Calculated properties

[SCAN] In3VO4 (space group Imm2): effective mass of electrons = 0.79 m_e
[rev-vdW-DF2] tantalum vanadium selenide (TaVSe5) (space group Pmn21) (remark: doubtful: the gap is so narrow that the bands may be inverted): effective mass of electrons = 0.91 m_e
[r2SCAN] ordered Mg0.25Zn0.75MoO4 (space group C2): effective mass of electrons = 1.32 m_e
[r²SCAN+D3(BJ)] Y2CI2 (space group P-3m1): effective mass of electrons = 0.47 m_e
[v2-sregTM] ordered Ga0.2Al0.8P0.8Sb0.2 (space group C2): effective mass of electrons = 0.38 m_e
[optPBE-vdW] ordered Mg0.4Zn0.6S0.8Se0.2 (space group I-4m2): effective mass of electrons = 0.20 m_e
[r2SCAN] ordered Ag2HgSnSe0.5S3.5 (space group P1): effective mass of electrons = 0.08 m_e
[PBEsol] Fr2NbSeBr5 (space group I4mm): effective mass of electrons = 1.33 m_e
[mBEEF] ordered Hf0.75Ti0.25S1.25Se0.75 (space group Cm), two-dimensional (2D) nanosheet, 1 layer: effective mass of electrons = 0.64 m_e
[PBEsol] cesium palladium bromide (CsPdBr3) (space group C2/c): effective mass of electrons = 0.74 m_e
[r²SCAN+D3(BJ)] BiSb5SeTe8 (space group Cm), two-dimensional (2D) nanosheet, 1 layer: effective mass of electrons = 0.12 m_e
[rVV10] In3Ga3STe5 (space group Cm), two-dimensional (2D) nanosheet, 1 layer: effective mass of electrons = 0.29 m_e
[HISS] SrBiSe2F (space group P4/nmm): effective mass of electrons = 0.15 m_e
[PBEsol] strontium technetium oxide (SrTcO3) (space group C2/m): effective mass of electrons = 1.57 m_e
[r2SCAN] platinum diarsenide (space group Pa-3): effective mass of electrons = 0.12 m_e
[r²SCAN+D3(BJ)] H2InCl5 (space group P1): effective mass of electrons = 0.82 m_e